## VN/Hf0.5Zr0.5O2/VN capacitor (polar Pca2_1 (001) film, (110) electrodes, short-circuited), 8 cation planes thick, ordered alloy, rock-salt VN strained to fit the film, single domain, polarization counted from cubic fluorite, at the interface that the polarization points toward
r2SCAN+rVV10 results
remark: not checked against measurements; the electrode is strained by up to 6.4%; an electrode reconstructed; an interface reacted; the film reconstructed here
number of contacts from film Hf to electrode V, normalized by interface area: 16.4 per nm²
shortest contact distance between film Hf and electrode V atoms: 2.86 Å
avg. contact length, film Hf to electrode V: 3.38 Å